r²SCAN+rVV10 gives an anatase-based superlattice with TiO₂ and GeO₂ layers parallel to the (001) plane (3 and 1 cation planes in turn, stress-free) (remark: not checked against measurements) an energy relative to 0.75 anatase TiO2 + 0.25 rutile GeO2 of 109.9 meV per formula unit.